Relaxed structures from a DFT study of atomic H adsorbed on Ru(0001) precovered with 1.3 cod per nm²

They can include metastable forms and reference structures, such as a clean host or a free molecule. Learned potentials proposed many of the starting structures, and made any amorphous part.

A slab (C16H25Ru100), relaxed in rev-vdW-DF2 with the first 50 atoms held:
141
Lattice="13.5531 0 0 -6.7765 11.7373 0 0 0 25" pbc="T T F"
Ru 0 1.565 6
Ru 2.711 1.565 6
Ru 5.421 1.565 6
Ru 8.132 1.565 6
Ru 10.842 1.565 6
Ru -1.355 3.912 6
Ru 1.355 3.912 6
Ru 4.066 3.912 6
Ru 6.777 3.912 6
Ru 9.487 3.912 6
Ru -2.711 6.26 6
Ru 0 6.26 6
Ru 2.711 6.26 6
Ru 5.421 6.26 6
Ru 8.132 6.26 6
Ru -4.066 8.607 6
Ru -1.355 8.607 6
Ru 1.355 8.607 6
Ru 4.066 8.607 6
Ru 6.776 8.607 6
Ru -5.421 10.955 6
Ru -2.711 10.955 6
Ru 0 10.955 6
Ru 2.711 10.955 6
Ru 5.421 10.955 6
Ru 1.355 0.782 8.138
Ru 4.066 0.782 8.138
Ru 6.777 0.782 8.138
Ru 9.487 0.782 8.138
Ru 12.198 0.782 8.138
Ru 0 3.13 8.138
Ru 2.711 3.13 8.138
Ru 5.421 3.13 8.138
Ru 8.132 3.13 8.138
Ru 10.843 3.13 8.138
Ru -1.355 5.477 8.138
Ru 1.355 5.477 8.138
Ru 4.066 5.477 8.138
Ru 6.777 5.477 8.138
Ru 9.487 5.477 8.138
Ru -2.711 7.825 8.138
Ru 0 7.825 8.138
Ru 2.711 7.825 8.138
Ru 5.421 7.825 8.138
Ru 8.132 7.825 8.138
Ru -4.066 10.172 8.138
Ru -1.355 10.172 8.138
Ru 1.355 10.172 8.138
Ru 4.066 10.172 8.138
Ru 6.777 10.172 8.138
Ru 2.729 1.549 10.271
Ru -0.008 1.574 10.28
Ru 5.404 1.552 10.26
Ru 8.139 1.564 10.281
Ru 10.847 1.58 10.271
Ru -1.374 3.899 10.269
Ru 1.36 3.909 10.27
Ru 4.06 3.902 10.271
Ru 6.782 3.912 10.271
Ru 9.499 3.897 10.271
Ru -2.703 6.254 10.267
Ru 0.004 6.255 10.275
Ru 2.71 6.266 10.273
Ru 5.423 6.26 10.263
Ru 8.119 6.268 10.269
Ru -4.064 8.594 10.254
Ru -1.359 8.613 10.261
Ru 1.362 8.604 10.27
Ru 4.066 8.607 10.268
Ru 6.786 8.614 10.276
Ru 5.425 10.938 10.265
Ru -5.425 10.959 10.262
Ru -2.709 10.973 10.262
Ru -0.01 10.953 10.269
Ru 2.717 10.956 10.263
Ru 9.451 0.727 12.322
Ru 2.688 3.194 12.322
Ru 5.398 3.171 12.348
Ru -1.332 5.532 12.323
Ru 4.075 5.492 12.32
Ru 6.736 5.5 12.321
Ru -2.691 7.817 12.31
Ru 5.438 7.819 12.335
Ru 8.144 7.821 12.324
Ru -1.307 10.121 12.322
Ru 4.058 10.145 12.328
Ru 1.377 10.176 12.323
Ru 6.748 10.158 12.321
Ru 6.787 0.727 12.363
Ru 12.208 0.746 12.354
Ru 1.36 0.788 12.352
Ru 8.154 3.114 12.364
Ru 0.003 3.168 12.361
Ru 1.38 5.465 12.353
Ru 9.509 5.517 12.357
Ru -0.026 7.835 12.351
Ru 2.724 7.837 12.355
Ru -4.071 10.136 12.352
Ru 4.07 0.785 12.819
Ru 10.848 3.125 12.819
H 1.346 7.036 13.412
H 1.417 0.463 14.237
H 12.383 0.839 14.206
H 6.756 1.078 14.224
H -0.065 2.849 14.245
H 5.63 3.085 14.185
H 8.158 3.46 14.215
H 9.255 5.458 14.18
H -4.263 10.208 14.19
C 11.641 1.74 14.335
C 4.896 2.175 14.325
C 10.011 4.552 14.313
C -3.51 11.109 14.317
C 2.552 0.631 14.403
C 5.616 0.918 14.392
C -1.199 3.001 14.413
C 9.302 3.291 14.387
H 10.133 0.363 14.931
H -2.018 9.719 14.919
H 3.41 3.557 14.952
H -2.072 5.946 14.957
C 10.583 1.291 15.33
C 3.856 2.623 15.339
C -2.509 5.003 15.333
C -2.458 10.653 15.315
C 2.745 1.591 15.574
C 9.481 2.333 15.563
C -1.386 3.981 15.568
C -1.342 11.679 15.552
H -0.439 4.52 15.727
H -0.393 11.144 15.714
H 8.529 1.812 15.753
H 1.798 2.119 15.767
H 11.066 1.009 16.288
H 4.353 2.89 16.293
H -3.014 5.258 16.286
H -2.948 10.377 16.271
H 5.242 0.526 16.469
H 2.953 0.991 16.477
H 9.691 2.93 16.467
H -1.575 3.399 16.487

A slab (C16H25Ru100), relaxed in rev-vdW-DF2 with the first 50 atoms held:
141
Lattice="13.5531 0 0 -6.7765 11.7373 0 0 0 25" pbc="T T F"
Ru 0 1.565 6
Ru 2.711 1.565 6
Ru 5.421 1.565 6
Ru 8.132 1.565 6
Ru 10.842 1.565 6
Ru -1.355 3.912 6
Ru 1.355 3.912 6
Ru 4.066 3.912 6
Ru 6.777 3.912 6
Ru 9.487 3.912 6
Ru -2.711 6.26 6
Ru 0 6.26 6
Ru 2.711 6.26 6
Ru 5.421 6.26 6
Ru 8.132 6.26 6
Ru -4.066 8.607 6
Ru -1.355 8.607 6
Ru 1.355 8.607 6
Ru 4.066 8.607 6
Ru 6.776 8.607 6
Ru -5.421 10.955 6
Ru -2.711 10.955 6
Ru 0 10.955 6
Ru 2.711 10.955 6
Ru 5.421 10.955 6
Ru 1.355 0.782 8.138
Ru 4.066 0.782 8.138
Ru 6.777 0.782 8.138
Ru 9.487 0.782 8.138
Ru 12.198 0.782 8.138
Ru 0 3.13 8.138
Ru 2.711 3.13 8.138
Ru 5.421 3.13 8.138
Ru 8.132 3.13 8.138
Ru 10.843 3.13 8.138
Ru -1.355 5.477 8.138
Ru 1.355 5.477 8.138
Ru 4.066 5.477 8.138
Ru 6.777 5.477 8.138
Ru 9.487 5.477 8.138
Ru -2.711 7.825 8.138
Ru 0 7.825 8.138
Ru 2.711 7.825 8.138
Ru 5.421 7.825 8.138
Ru 8.132 7.825 8.138
Ru -4.066 10.172 8.138
Ru -1.355 10.172 8.138
Ru 1.355 10.172 8.138
Ru 4.066 10.172 8.138
Ru 6.777 10.172 8.138
Ru 9.496 3.915 10.242
Ru 0.007 1.574 10.267
Ru 2.732 1.557 10.264
Ru 5.398 1.558 10.274
Ru 8.122 1.573 10.277
Ru 10.843 1.557 10.268
Ru -1.36 3.923 10.253
Ru 1.339 3.922 10.254
Ru 4.072 3.912 10.269
Ru 6.791 3.917 10.28
Ru -2.716 6.255 10.279
Ru -0.004 6.259 10.287
Ru 2.716 6.259 10.272
Ru 5.419 6.26 10.271
Ru 8.144 6.259 10.288
Ru -4.069 8.616 10.279
Ru -1.351 8.608 10.266
Ru 1.355 8.607 10.279
Ru 4.064 8.606 10.266
Ru 6.777 8.606 10.271
Ru -5.416 10.967 10.274
Ru -2.708 10.98 10.263
Ru 0 10.966 10.267
Ru 2.718 10.956 10.277
Ru 5.42 10.953 10.273
Ru 1.292 0.779 12.324
Ru 6.849 0.778 12.327
Ru 9.459 0.762 12.344
Ru 12.238 0.78 12.346
Ru -0.011 3.124 12.304
Ru 8.151 3.13 12.345
Ru 10.866 3.116 12.319
Ru 1.406 5.469 12.316
Ru 4.073 5.505 12.328
Ru 6.737 5.504 12.321
Ru -2.73 7.826 12.314
Ru 0.035 7.834 12.336
Ru 2.715 7.827 12.336
Ru 5.427 7.825 12.334
Ru 8.098 7.851 12.328
Ru 1.376 10.171 12.327
Ru 6.772 10.166 12.328
Ru 5.45 3.141 12.372
Ru 2.685 3.153 12.355
Ru -4.115 10.197 12.368
Ru -1.296 10.191 12.35
Ru 4.07 10.159 12.358
Ru -1.316 5.512 12.477
Ru 9.474 5.5 12.464
Ru 4.076 0.787 12.822
H 10.852 0.007 13.413
H 10.949 2.679 14.195
H 5.141 3.247 14.248
H 2.871 3.299 14.194
H -1.49 10.023 14.175
H -3.816 10.066 14.23
C 3.265 2.194 14.323
H 8.489 3.646 14.348
C 9.41 4.305 14.312
H -2.826 8.117 14.26
C -1.917 11.115 14.322
C 4.714 2.178 14.404
C -1.25 6.566 14.397
H -0.343 7.223 14.441
C -3.365 11.124 14.394
C -0.92 5.179 14.6
C 9.076 5.679 14.598
H 0.162 5.014 14.715
H 7.994 5.839 14.721
H 1.316 1.614 14.943
C 10.581 3.524 14.882
C -2.437 7.313 14.97
H 0.026 11.679 14.969
C 5.768 0.043 15.345
C 2.347 1.519 15.329
C -1.714 4.195 15.444
C -3.684 6.604 15.506
C 2.665 0.035 15.559
C 5.453 1.528 15.57
H 6.395 2.073 15.739
H 10.165 2.875 15.681
H -1.03 3.36 15.678
H -5.053 11.225 15.721
H 9.18 7.414 15.804
H -2.045 7.962 15.782
H 2.372 2.077 16.287
H -1.045 11.22 16.301
H -1.951 4.661 16.417
H -3.431 6.076 16.442
H 4.846 1.665 16.481
H -3.508 11.639 16.474

A slab (C16H25Ru100), relaxed in rev-vdW-DF2 with the first 50 atoms held:
141
Lattice="13.5531 0 0 -6.7765 11.7373 0 0 0 25" pbc="T T F"
Ru 0 1.565 6
Ru 2.711 1.565 6
Ru 5.421 1.565 6
Ru 8.132 1.565 6
Ru 10.842 1.565 6
Ru -1.355 3.912 6
Ru 1.355 3.912 6
Ru 4.066 3.912 6
Ru 6.777 3.912 6
Ru 9.487 3.912 6
Ru -2.711 6.26 6
Ru 0 6.26 6
Ru 2.711 6.26 6
Ru 5.421 6.26 6
Ru 8.132 6.26 6
Ru -4.066 8.607 6
Ru -1.355 8.607 6
Ru 1.355 8.607 6
Ru 4.066 8.607 6
Ru 6.776 8.607 6
Ru -5.421 10.955 6
Ru -2.711 10.955 6
Ru 0 10.955 6
Ru 2.711 10.955 6
Ru 5.421 10.955 6
Ru 1.355 0.782 8.138
Ru 4.066 0.782 8.138
Ru 6.777 0.782 8.138
Ru 9.487 0.782 8.138
Ru 12.198 0.782 8.138
Ru 0 3.13 8.138
Ru 2.711 3.13 8.138
Ru 5.421 3.13 8.138
Ru 8.132 3.13 8.138
Ru 10.843 3.13 8.138
Ru -1.355 5.477 8.138
Ru 1.355 5.477 8.138
Ru 4.066 5.477 8.138
Ru 6.777 5.477 8.138
Ru 9.487 5.477 8.138
Ru -2.711 7.825 8.138
Ru 0 7.825 8.138
Ru 2.711 7.825 8.138
Ru 5.421 7.825 8.138
Ru 8.132 7.825 8.138
Ru -4.066 10.172 8.138
Ru -1.355 10.172 8.138
Ru 1.355 10.172 8.138
Ru 4.066 10.172 8.138
Ru 6.777 10.172 8.138
Ru 0.015 1.569 10.267
Ru 2.72 1.589 10.269
Ru 5.421 1.561 10.265
Ru 8.12 1.568 10.269
Ru 10.841 1.567 10.269
Ru -1.36 3.907 10.259
Ru 1.374 3.901 10.26
Ru 4.052 3.902 10.262
Ru 6.791 3.918 10.256
Ru 9.49 3.906 10.28
Ru -2.708 6.281 10.268
Ru 0.004 6.268 10.271
Ru 2.723 6.252 10.271
Ru 5.421 6.255 10.269
Ru 8.137 6.269 10.279
Ru -4.047 8.6 10.261
Ru -1.371 8.6 10.283
Ru 1.353 8.611 10.265
Ru 4.066 8.606 10.258
Ru 6.778 8.613 10.265
Ru -2.709 10.944 10.279
Ru 5.412 10.949 10.271
Ru -5.43 10.964 10.261
Ru 0.007 10.961 10.274
Ru 2.713 10.952 10.278
Ru 1.317 0.72 12.316
Ru 6.806 0.762 12.322
Ru 12.199 0.772 12.34
Ru -0.026 3.098 12.345
Ru 8.132 3.139 12.328
Ru 10.85 3.097 12.322
Ru -1.34 5.492 12.337
Ru 4.093 5.539 12.325
Ru 6.784 5.494 12.319
Ru 0.081 7.82 12.325
Ru 2.708 7.84 12.324
Ru 5.434 7.81 12.328
Ru 8.065 7.819 12.323
Ru 1.365 10.168 12.336
Ru 6.761 10.188 12.322
Ru 4.072 0.778 12.353
Ru 9.47 0.801 12.357
Ru 5.465 3.137 12.355
Ru 1.408 5.497 12.352
Ru 9.449 5.485 12.377
Ru 4.067 10.145 12.354
Ru -4.104 10.17 12.351
Ru -1.324 10.178 12.368
Ru 2.715 3.115 12.818
Ru -2.694 7.821 12.821
H 4.067 11.734 13.414
H 4.319 0.991 14.237
H 5.502 2.93 14.192
H -0.052 3.321 14.187
H -1.523 5.319 14.165
H 1.126 5.297 14.217
H 9.761 5.316 14.232
H -3.947 10.309 14.188
C 1.102 3.143 14.326
C 4.345 3.137 14.316
C -1.934 6.416 14.323
C -3.538 9.212 14.321
H -1.654 10.263 14.258
C 3.608 1.89 14.406
C 1.83 4.394 14.391
C -3.382 6.399 14.387
C -2.09 9.207 14.42
H 4.802 5.126 14.914
H 8.059 8.619 14.911
H 0.647 1.168 14.96
H 0.002 7.017 14.965
C 1.233 2.022 15.345
C 4.215 4.278 15.312
C -4.467 8.525 15.311
C -1.031 7.08 15.352
C 2.767 4.732 15.548
C 9.406 7.042 15.54
C 2.683 1.58 15.58
C -1.367 8.556 15.595
H 2.755 5.822 15.705
H 8.465 6.491 15.687
H 2.703 0.496 15.777
H -0.435 9.11 15.789
H 0.753 2.322 16.298
H 4.698 3.994 16.268
H -1.048 6.507 16.301
H -4.463 9.079 16.272
H 3.099 2.064 16.481
H 2.359 4.277 16.468
H -3.556 6.907 16.463
H -1.996 8.672 16.495

A slab (C16H25Ru100), relaxed in rev-vdW-DF2 with the first 50 atoms held:
141
Lattice="13.5531 0 0 -6.7765 11.7373 0 0 0 25" pbc="T T F"
Ru 0 1.565 6
Ru 2.711 1.565 6
Ru 5.421 1.565 6
Ru 8.132 1.565 6
Ru 10.842 1.565 6
Ru -1.355 3.912 6
Ru 1.355 3.912 6
Ru 4.066 3.912 6
Ru 6.777 3.912 6
Ru 9.487 3.912 6
Ru -2.711 6.26 6
Ru 0 6.26 6
Ru 2.711 6.26 6
Ru 5.421 6.26 6
Ru 8.132 6.26 6
Ru -4.066 8.607 6
Ru -1.355 8.607 6
Ru 1.355 8.607 6
Ru 4.066 8.607 6
Ru 6.776 8.607 6
Ru -5.421 10.955 6
Ru -2.711 10.955 6
Ru 0 10.955 6
Ru 2.711 10.955 6
Ru 5.421 10.955 6
Ru 1.355 0.782 8.138
Ru 4.066 0.782 8.138
Ru 6.777 0.782 8.138
Ru 9.487 0.782 8.138
Ru 12.198 0.782 8.138
Ru 0 3.13 8.138
Ru 2.711 3.13 8.138
Ru 5.421 3.13 8.138
Ru 8.132 3.13 8.138
Ru 10.843 3.13 8.138
Ru -1.355 5.477 8.138
Ru 1.355 5.477 8.138
Ru 4.066 5.477 8.138
Ru 6.777 5.477 8.138
Ru 9.487 5.477 8.138
Ru -2.711 7.825 8.138
Ru 0 7.825 8.138
Ru 2.711 7.825 8.138
Ru 5.421 7.825 8.138
Ru 8.132 7.825 8.138
Ru -4.066 10.172 8.138
Ru -1.355 10.172 8.138
Ru 1.355 10.172 8.138
Ru 4.066 10.172 8.138
Ru 6.777 10.172 8.138
Ru 0.009 1.569 10.244
Ru 2.707 1.575 10.256
Ru 5.405 1.577 10.254
Ru 8.139 1.565 10.269
Ru 10.858 1.57 10.278
Ru -1.342 3.912 10.289
Ru 1.349 3.906 10.278
Ru 4.062 3.913 10.287
Ru 6.782 3.909 10.265
Ru 9.485 3.912 10.269
Ru -2.71 6.259 10.271
Ru -0.005 6.271 10.278
Ru 2.716 6.263 10.264
Ru 5.422 6.26 10.285
Ru 8.131 6.265 10.276
Ru -4.063 8.608 10.263
Ru -1.35 8.619 10.277
Ru 1.358 8.633 10.264
Ru 4.062 8.621 10.265
Ru 6.782 8.608 10.277
Ru -5.421 10.946 10.265
Ru 0.023 10.949 10.264
Ru 2.688 10.949 10.274
Ru -2.707 10.965 10.271
Ru 5.416 10.963 10.278
Ru 1.379 0.755 12.325
Ru 4.056 0.774 12.306
Ru 12.219 0.78 12.347
Ru 5.47 3.126 12.315
Ru 8.143 3.159 12.327
Ru 10.801 3.158 12.319
Ru -1.389 5.505 12.328
Ru 1.336 5.481 12.31
Ru 4.087 5.482 12.335
Ru 9.501 5.471 12.334
Ru -2.727 7.823 12.329
Ru 2.766 7.844 12.348
Ru 5.437 7.84 12.347
Ru -4.04 10.166 12.324
Ru -1.422 10.175 12.324
Ru 4.144 10.176 12.326
Ru 6.761 10.158 12.325
Ru 6.751 0.808 12.354
Ru 9.517 0.793 12.371
Ru 6.786 5.457 12.357
Ru 8.155 7.842 12.358
Ru -0.05 7.851 12.371
Ru -0.012 3.154 12.463
Ru 2.749 3.166 12.476
Ru 1.363 10.18 12.822
H 6.783 7.045 13.419
H 1.459 0.338 14.205
H 9.207 0.904 14.245
H 6.937 0.958 14.193
H 0.246 7.724 14.231
H 2.574 7.682 14.174
H 12.553 1.307 14.349
C -0.078 1.966 14.314
H 1.234 5.779 14.251
C 2.148 8.772 14.322
C 0.554 11.59 14.322
C 2.813 4.228 14.389
H 3.722 4.886 14.436
C 0.699 8.783 14.394
C 2.003 11.573 14.401
C 3.144 2.842 14.598
C -0.413 3.34 14.596
H 4.226 2.677 14.715
H -1.495 3.499 14.718
C 1.092 1.187 14.889
H -1.395 11.01 14.944
C 1.626 4.977 14.962
H 4.09 9.333 14.97
C 3.056 9.437 15.345
C -0.363 10.916 15.33
C 2.349 1.862 15.447
C 0.379 4.27 15.5
C -0.045 9.431 15.56
C 2.744 10.923 15.567
H 0.676 0.543 15.691
H 3.033 1.03 15.687
H -0.986 8.884 15.725
H 3.687 11.467 15.733
H -0.31 5.081 15.793
H 2.018 5.629 15.771
H 3.017 8.879 16.302
H -0.338 11.474 16.287
H 2.11 2.334 16.416
H 0.63 3.747 16.44
H 0.561 9.299 16.474
H 2.139 11.064 16.48

A slab (C16H24Ru100), relaxed in rev-vdW-DF2 with the first 50 atoms held:
140
Lattice="13.5531 0 0 -6.7765 11.7373 0 0 0 25" pbc="T T F"
Ru 0 1.565 6
Ru 2.711 1.565 6
Ru 5.421 1.565 6
Ru 8.132 1.565 6
Ru 10.842 1.565 6
Ru -1.355 3.912 6
Ru 1.355 3.912 6
Ru 4.066 3.912 6
Ru 6.777 3.912 6
Ru 9.487 3.912 6
Ru -2.711 6.26 6
Ru 0 6.26 6
Ru 2.711 6.26 6
Ru 5.421 6.26 6
Ru 8.132 6.26 6
Ru -4.066 8.607 6
Ru -1.355 8.607 6
Ru 1.355 8.607 6
Ru 4.066 8.607 6
Ru 6.776 8.607 6
Ru -5.421 10.955 6
Ru -2.711 10.955 6
Ru 0 10.955 6
Ru 2.711 10.955 6
Ru 5.421 10.955 6
Ru 1.355 0.782 8.138
Ru 4.066 0.782 8.138
Ru 6.777 0.782 8.138
Ru 9.487 0.782 8.138
Ru 12.198 0.782 8.138
Ru 0 3.13 8.138
Ru 2.711 3.13 8.138
Ru 5.421 3.13 8.138
Ru 8.132 3.13 8.138
Ru 10.843 3.13 8.138
Ru -1.355 5.477 8.138
Ru 1.355 5.477 8.138
Ru 4.066 5.477 8.138
Ru 6.777 5.477 8.138
Ru 9.487 5.477 8.138
Ru -2.711 7.825 8.138
Ru 0 7.825 8.138
Ru 2.711 7.825 8.138
Ru 5.421 7.825 8.138
Ru 8.132 7.825 8.138
Ru -4.066 10.172 8.138
Ru -1.355 10.172 8.138
Ru 1.355 10.172 8.138
Ru 4.066 10.172 8.138
Ru 6.777 10.172 8.138
Ru 0.009 1.567 10.244
Ru 2.706 1.575 10.256
Ru 5.405 1.576 10.253
Ru 8.138 1.564 10.268
Ru 10.857 1.57 10.28
Ru -1.343 3.912 10.29
Ru 1.35 3.907 10.28
Ru 4.061 3.913 10.288
Ru 6.781 3.912 10.271
Ru 9.485 3.913 10.27
Ru -2.711 6.259 10.272
Ru -0.005 6.27 10.28
Ru 2.717 6.263 10.266
Ru 5.422 6.26 10.28
Ru 8.13 6.265 10.274
Ru -4.067 8.606 10.27
Ru -1.35 8.62 10.277
Ru 1.358 8.633 10.264
Ru 4.066 8.619 10.27
Ru 6.783 8.609 10.273
Ru -5.421 10.946 10.266
Ru 0.023 10.949 10.264
Ru 2.687 10.949 10.274
Ru -2.707 10.965 10.27
Ru 5.416 10.963 10.28
Ru 1.379 0.756 12.327
Ru 4.056 0.775 12.306
Ru 12.217 0.781 12.348
Ru 5.472 3.124 12.316
Ru 8.139 3.159 12.328
Ru 10.8 3.158 12.321
Ru -1.389 5.504 12.33
Ru 1.335 5.481 12.313
Ru 4.1 5.488 12.338
Ru 6.785 5.478 12.338
Ru 9.49 5.477 12.336
Ru -2.728 7.826 12.33
Ru 5.453 7.831 12.329
Ru 8.137 7.833 12.34
Ru 6.762 10.145 12.326
Ru -4.038 10.164 12.325
Ru -1.422 10.175 12.325
Ru 4.142 10.172 12.328
Ru 6.751 0.808 12.355
Ru 9.516 0.794 12.372
Ru 2.771 7.845 12.352
Ru -0.05 7.851 12.371
Ru -0.013 3.155 12.464
Ru 2.749 3.167 12.477
Ru 1.364 10.18 12.823
H 1.455 0.328 14.201
H 9.204 0.901 14.247
H 6.934 0.952 14.194
H 0.25 7.72 14.23
H 2.579 7.678 14.176
H 12.553 1.305 14.349
C -0.077 1.962 14.314
H 1.24 5.772 14.256
C 2.151 8.77 14.321
C 0.552 11.585 14.323
C 2.817 4.222 14.396
H 3.726 4.879 14.44
C 0.702 8.779 14.394
C 2.001 11.57 14.404
C 3.147 2.836 14.598
C -0.409 3.336 14.6
H 4.229 2.67 14.713
H -1.491 3.498 14.721
C 1.093 1.181 14.885
H -1.397 11 14.942
C 1.631 4.971 14.968
H 4.093 9.337 14.969
C 3.058 9.436 15.345
C -0.365 10.909 15.329
C 2.353 1.851 15.442
C 0.385 4.262 15.506
C -0.043 9.425 15.56
C 2.741 10.921 15.57
H 0.677 0.537 15.688
H 3.037 1.016 15.675
H -0.983 8.876 15.725
H 3.682 11.467 15.74
H -0.303 5.072 15.804
H 2.023 5.622 15.778
H 3.021 8.876 16.301
H -0.343 11.467 16.286
H 2.119 2.316 16.416
H 0.639 3.734 16.442
H 0.564 9.295 16.473
H 2.132 11.057 16.481
